DFT results

Hf4PdAu in P4/mmm | r²SCAN | surface energy γ of the lowest-energy face in its most stable termination 1.57 J/m2 | work function Φ for the most stable facet and termination 4.61 eV
AgC3ON3 in Pbca, #61, (001)-oriented surface | r²SCAN | specific surface energy 0.2 J/m2
Tb4Co2C3 in P2/m, #10 | r²SCAN | crystallographic density Dx 8.15 g/cc | formation energy with respect to competing phases -23 meV per atom | D(EF) 0.37 per eV per atom
Ba2ZnAs2 in Ibam, #72 | HSE | HSE06 hole complexity factor 3.4 | smallest principal hole effective mass (HSE06) 0.39 mₑ | largest principal hole effective mass (HSE06) 2.21 mₑ | minimum vertical separation between the two highest valence bands near the VBM (HSE06) 0.04 eV | assured valence-band Fermi surface complexity factor Nv*K* from HSE06 2.8 | assured m*_DOS,h (HSE06) 1.38 mₑ
CsK2ScV2O8 in P-3m1 | r²SCAN | crystallographic density Dx 3.59 g/cc | formation energy with respect to competing phases -21 meV per atom | crystal binding energy relative to isolated atoms 5.55 eV per atom
skutterudite RhP3, spin-unpolarized | r²SCAN | formation enthalpy -0.7 eV per atom
ZrTi3N4 in Pm-3m | r2SCAN+rVV10 | elongation of the crystal's equilibrium form 1 | flatness of the Wulff polyhedron 1 | fractional area of the dominant set of symmetry-equivalent faces on the Wulff polyhedron 94 % | weighted surface energy of the Wulff shape 1.784 J/m2 | ΔEf (5 nm particle) -1.787 eV per atom | equilibrium morphology sphericity 0.83
Pr2NBr2Cl in Ibam, #72, H at an interstitial site | the study of a defect (r2SCAN+rVV10, against HSE06's band edges) | ΔHf of the defect at EF = E_VBM + Eg/2 in its most favorable growth limit 0.69 eV
CdSb2O6 in P4_2/mnm, #136, (101)-oriented surface | r²SCAN | specific surface energy 1.2 J/m2
AgIn2 in Fm-3m, #225, (110)-oriented surface | r²SCAN | work function φ 4.2 eV
Cu6Zn3Sn3Se4S8 in Cm, #8 | r²SCAN | cell volume per atom 21 Å³ per atom
La5CuBi3 in P6_3/mcm, #193 | r²SCAN | elongation of the crystal's equilibrium form 1.06 | flatness of the Wulff polyhedron 1 | fractional area of the dominant set of symmetry-equivalent faces on the Wulff polyhedron 44 % | weighted surface energy of the Wulff shape 0.74 J/m2 | ΔEf (5 nm particle) -0.705 eV per atom | equilibrium morphology sphericity 0.95
BaYPd8B2 in P6/mmm, #191 | r²SCAN | modulus of elasticity in shear 52 GPa | Young's modulus 138 GPa
Hg8Cd7RhTe8Se8 in P1, #1 | r2SCAN+rVV10 | bulk modulus 48 GPa
Zn3BeSe4 in I-42m, #121 | HSE06+D3 | net magnetization 0.0 μ_B/atom
TlHoTe2 in R-3m, #166 | HSE (remark: 4f levels left out) | theoretical smallest direct band-gap energy Eg,dir 1.97 eV | theoretical band gap in the presence of spin-orbit coupling 0.83 eV
LiPd6Pb in Fm-3m, #225 | r²SCAN | crystallographic density Dx 11.24 g/cc | formation energy with respect to competing phases 36 meV per atom | crystal binding energy relative to isolated atoms 3.89 eV per atom | D(EF) 0.79 per eV per atom
Cu16Cd7MnSi8S32 in Cm | HSE (remark: the magnetic order is undecided) | site magnetic moment (max.) 4.34 μB | saturation magnetization 0.05 T
Cu8Ir(BC2N2)(BC4N4)7(CN)N in P1, #1 | r²SCAN | bulk modulus 52 GPa
MgSb2Te4 in R-3m, #166 | G0W0@r2SCAN | theoretical G₀W₀ quasiparticle band gap 0.86 eV
CdSiN2 in I-42d, (110) surface | r2SCAN+rVV10 | specific surface energy 2.2 J/m2
FeB in Cmcm, #63, (111)-oriented surface | r²SCAN | r2SCAN-calculated oxygen adsorption energy ΔE_O -0.74 eV | r2SCAN-calculated nitrogen adsorption energy ΔE_N -0.47 eV | r²SCAN adsorption energy difference ΔE_N* − ΔE_O* 0.271 eV
Hf2Mn3Ir in P6_3/mmc, #194 | r²SCAN | theoretical band gap 0.0 eV
chalcopyrite CdGeP2 | HSE06 with spin-orbit coupling where it matters, averaged at 300 K, over all directions | HSE06 mean hole effective mass mh* 0.34 mₑ
PbMn2F6 in P-31m, #162, neutral vacancy on the Mn sublattice, μ_Mn at the Mn-rich limit | r2SCAN+U | formation energy 4.6 eV
MgNbFe4 in F-43m, #216 | r²SCAN | theoretical band gap 0.0 eV
MnNbSe5 in P2_1/m, #11 | r²SCAN | formation enthalpy -0.7 eV per atom
CuHgSe2 in I-42d, #122 | r2SCAN+rVV10 | modulus of elasticity in shear 13 GPa | Young's modulus 36 GPa
Nb7IrGa24 in P4/mmm | r²SCAN | formation enthalpy -0.3 eV per atom
Co12Pt17 in I-43m, #217 | r²SCAN | bulk modulus 237 GPa
Tm6Fe2Tl in Immm, #71 | r²SCAN (remark: 4f moments left out) | net magnetization 0.3 μ_B/atom
NaZr5Te10 in P-1, #2, (01-1)-oriented surface | r2SCAN+rVV10 | specific surface energy 0.2 J/m2